* Co2FeAl(111) on Ta3AlC2(0001): r2SCAN+rVV10 W_sep 4.79 J/m^2, minimum distance across the interface d_min 2.29 Å, work function of the film minus that of the substrate -0.92 eV
* a-Al0.8Hf0.2O1.6 on a GaN substrate: r2SCAN with hybrid band edges (remark: a learned potential made the glass; this method failed a lab check: barrier for electrons) barrier height for electrons going from the semiconductor to the insulator 2.429 eV
* Sc2O3(110) on Si(110): r2SCAN+rVV10 W_sep 1.26 J/m^2, minimum distance across the interface d_min 1.70 Å, interface dipole potential step ΔV -2.59 eV
* TbTe(100) on SnO2(100): r2SCAN+rVV10 (remark: this method failed a lab check: work of separation) W_sep 2.69 J/m^2
* a-Hf0.9Ti0.1O2 on a Ga2AsSb substrate: r2SCAN with hybrid band edges (remark: a learned potential made the glass; this method failed its lab check) barrier height for electrons going from the semiconductor to the insulator 2.221 eV, barrier height for holes going from the semiconductor to the insulator 3.198 eV
* P4/mmm MnPt(001) on C2/c Ba2ZnO3(001): r2SCAN+rVV10 with HSE06 band edges (remark: this method failed a lab check: a barrier's change between two metals on one substrate) Schottky barrier to the conduction band 2.40 eV, Schottky barrier to the valence band 2.07 eV
* AlAs(110) contacted by Er: r²SCAN interfacial energy σ -2.72 J/m^2
* ErSb(100) on tetragonal BaTiO3(100): r2SCAN+rVV10 minimum distance across the interface d_min 2.10 Å, interface dipole potential step ΔV -0.11 eV